First-principles data

GGA-PBE gives the CoAgAl4 (11-20) surface (R-3m) (slab thickness = 4.1 Å) a surface formation energy of 1.18 J m⁻².